DFT results

Crystal & Space group & Method & Mean first-shell distance at the Os site [Å] \\
\hline
Y$_2$Os$_2$CGe$_2$ & C2/m & DFT-r2SCAN & 1.882 \\